DFT results

Within r2SCAN+rVV10, wz-ZnO:Li,Sc with 8.33% Li and 8.33% Sc as percentages of all cation sites (zero stress, single Zn40Li4Sc4O48 SQS, monodomain state) (remark: not checked against measurements) is found to have an elastic constant C11 of 191 GPa, an elastic constant C12 of 121 GPa, an elastic constant C13 of 101 GPa, an elastic constant C33 of 154 GPa and an elastic constant C44 of 37 GPa.
Within DFT-HSE06, polar o-HfO2 with 3.12% of the cations replaced by Te (mechanically free, single Hf31TeO64 SQS, monodomain, long axis as 1, polarization as 3, sign of P taken from the fluorite reference) (remark: not checked against measurements) is found to have an elastic constant C11 of 372 GPa, an elastic constant C22 of 410 GPa, an elastic constant C33 of 403 GPa, an elastic constant C23 of 130 GPa, an elastic constant C13 of 106 GPa and an elastic constant C12 of 143 GPa.
Within DFT-r2SCAN, Pca2₁ Hf0.5Zr0.5O2 with 6.25% Al on cation sites, compensated by vacancies on 1.56% of O sites ((001) thin film under +1% epitaxial strain, equal biaxial, one Hf15Zr15Al2O63 SQS supercell, single-domain, Cartesian 1 along the longest lattice vector of the polar cell, 3 along +P with fluorite as the zero of polarization) (remark: not checked against measurements) is found to have an elastic constant C11 of 250 GPa, an elastic constant C22 of 372 GPa, an elastic constant C33 of 378 GPa, an elastic constant C23 of 124 GPa, an elastic constant C13 of 76 GPa and an elastic constant C12 of 89 GPa.
Within DFT-HSE06, polar orthorhombic (Pca21) ZrO2 with Al on 3.12% of the cation sites, Gd on 3.12% of the cation sites and compensating vacancies on 1.56% of the O sites (stress-free, one quasi-random Zr30AlGdO63 cell, single domain, axis 1 the long one and 3 along the polarization as counted from fluorite) (remark: not checked against measurements) is found to have an elastic constant C11 of 302 GPa, an elastic constant C22 of 386 GPa, an elastic constant C33 of 386 GPa, an elastic constant C23 of 129 GPa, an elastic constant C13 of 89 GPa and an elastic constant C12 of 120 GPa.
Within DFT (LDA), Pca2₁ Hf0.25Zr0.75O2 (mechanically free, single Zr24Hf8O64 SQS, monodomain, long axis as 1, polarization as 3, sign of P taken from the fluorite reference) (remark: not checked against measurements) is found to have an elastic constant C11 of 412 GPa, an elastic constant C22 of 401 GPa, an elastic constant C33 of 381 GPa, an elastic constant C23 of 135 GPa, an elastic constant C13 of 131 GPa and an elastic constant C12 of 169 GPa.
Within DFT (LDA), wurtzite AlN doped with B (8.33% of all cation sites), with the dopants filling adjacent c-planes in sequence (relaxed lattice, Al44B4N48 simulation cell, single ferroelectric domain) (remark: not checked against measurements) is found to have an elastic constant C11 of 394 GPa, an elastic constant C12 of 141 GPa, an elastic constant C13 of 117 GPa, an elastic constant C33 of 385 GPa and an elastic constant C44 of 119 GPa.
Within r2SCAN+rVV10, polar Pca2₁ ZrO2 with cation-site fractions of 6.25% Sc and 3.12% Mo (mechanically free, single Zr29Sc2MoO64 SQS, monodomain, long axis as 1, polarization as 3, sign of P taken from the fluorite reference) (remark: not checked against measurements) is found to have an elastic constant C11 of 341 GPa, an elastic constant C22 of 372 GPa, an elastic constant C33 of 364 GPa, an elastic constant C23 of 118 GPa, an elastic constant C13 of 95 GPa and an elastic constant C12 of 128 GPa.
wurtzite AlN with substitutional Ti (4.17% of cations) and substitutional C (4.17% of anions) (zero stress, single Al46Ti2C2N46 SQS, monodomain state) was studied in r2SCAN+rVV10 (remark: not checked against measurements), where its elastic constant C11 equals 397 GPa, its elastic constant C12 equals 143 GPa, its elastic constant C13 equals 110 GPa, its elastic constant C33 equals 363 GPa and its elastic constant C44 equals 120 GPa.